With r2SCAN+rVV10, we obtain for Sn3 cluster on H-terminated Si(111) (one H per top Si atom) (remark: this method missed its lab check; reactions weren't searched for, so a lower one may exist) an energy of the configuration with broken surface bonds relative to the lowest-energy intact one of -1.02 eV.

With r2SCAN+rVV10, we obtain for a 3-atom Co cluster on TiN(111), with a full layer of O in the places of the next N (remark: an idealized termination; this method missed its lab check; reactions weren't searched for, so a lower one may exist) an energy of the configuration with broken surface bonds relative to the lowest-energy intact one of -0.43 eV.

With PBEsol, we obtain for a 3-atom Co cluster on bare RuO2(110) (remark: the slab's magnetism may be an artefact; the same calculation in r2SCAN+rVV10 missed its lab check; reactions weren't searched for, so a lower one may exist) an energy of the configuration with broken surface bonds relative to the lowest-energy intact one of -0.21 eV.

With r2SCAN+rVV10, we obtain for a 6-atom Mo cluster on hydroxylated α-Al2O3(0001), with 15.3 bridging OH per nm² (remark: this method missed its lab check; reactions weren't searched for, so a lower one may exist) an energy of the configuration with broken surface bonds relative to the lowest-energy intact one of -1.94 eV.

Calculations on a 2-atom Ti cluster on bare cubic TaN(100), distorted with PBEsol (remark: a soft, vacancy-free slab, unlike the real crystal; the same calculation in r2SCAN+rVV10 missed its lab check; reactions weren't searched for, so a lower one may exist) yield an energy of the configuration with broken surface bonds relative to the lowest-energy intact one of -0.22 eV.

Calculations on 4-atom nickel nucleus on α-cristobalite SiO2(101) bearing 4.9 single (non-geminal) silanols per nm² with r2SCAN+rVV10 (remark: this method missed its lab check; reactions weren't searched for, so a lower one may exist) yield an energy of the configuration with broken surface bonds relative to the lowest-energy intact one of -1.06 eV.

Calculations on a 5-atom Pd cluster on Ru(0001), with a quarter layer of O in hcp hollows (2×2) with r2SCAN+rVV10 (remark: the slab's magnetism may be an artefact; this method missed its lab check; reactions weren't searched for, so a lower one may exist) yield an energy of the configuration with broken surface bonds relative to the lowest-energy intact one of -0.57 eV.

With r2SCAN+rVV10, we obtain for a 2-atom Mo nanocluster on a single-layer 1T-HfS2 nanosheet (remark: this method missed its lab check; reactions weren't searched for, so a lower one may exist) an energy of the configuration with broken surface bonds relative to the lowest-energy intact one of -0.65 eV.

Calculations on Ti_3 on β-Mo2N-structured tetragonal W2N(001), bare surface with PBEsol (remark: the surface is metastable, as it has a lower form; the same calculation in r2SCAN+rVV10 missed its lab check; reactions weren't searched for, so a lower one may exist) yield an energy of the configuration with broken surface bonds relative to the lowest-energy intact one of -1.01 eV.

Calculations on a cluster of 2 Ti atoms on the clean β-Mo2N(001) surface with PBEsol (remark: the same calculation in r2SCAN+rVV10 missed its lab check; reactions weren't searched for, so a lower one may exist) yield an energy of the configuration with broken surface bonds relative to the lowest-energy intact one of -0.24 eV.

Calculations on a 2-atom Rh nanocluster on a single-layer 1T-PtSe2 nanosheet with r2SCAN+rVV10 (remark: this method missed its lab check; reactions weren't searched for, so a lower one may exist) yield an energy of the configuration with broken surface bonds relative to the lowest-energy intact one of -1.56 eV.

Calculations on a 5-atom copper nucleus on the clean monoclinic ZrO2(-111) surface with r2SCAN+rVV10 (remark: this method missed its lab check; reactions weren't searched for, so a lower one may exist) yield an energy of the configuration with broken surface bonds relative to the lowest-energy intact one of 0.07 eV.

Calculations on a 6-atom Cu nanocluster on a single-layer 1T-SnS2 nanosheet with r2SCAN+rVV10 (remark: this method missed its lab check; reactions weren't searched for, so a lower one may exist) yield an energy of the configuration with broken surface bonds relative to the lowest-energy intact one of -3.68 eV.

Calculations on the GaN(10-10)-supported Ti_5 cluster (bare support) with r2SCAN+rVV10 (remark: this method missed its lab check; reactions weren't searched for, so a lower one may exist) yield an energy of the configuration with broken surface bonds relative to the lowest-energy intact one of -3.00 eV.